First-principles data

Formula & Case & Method & Remark & Equilibrium trap charge state with EF at Ev of a-InGa₃Zn₂O₈ [e] & Charge state of lowest formation energy at the conduction band minimum of amorphous InGa₃Zn₂O₈ [e] \\
\hline
V_O + 2 H near the a-Al₂O₃/a-InGa₃Zn₂O₈ interface & 5.2 Å into the amorphous Al2O3 from interface 1 & HISS & one site in one model; shallow levels aren't counted; the passivant doesn't stay bonded at the defect & 4 & 2 \\
a Ga vacancy with added 3 H near the interface of amorphous HfO2 on amorphous InGa3Zn2O8 & 3.0 Å into the amorphous InGa3Zn2O8 from interface 1 & HISS & one site in one model; shallow levels aren't counted; includes a wider rearrangement of the stack & 3 & 0.00 \\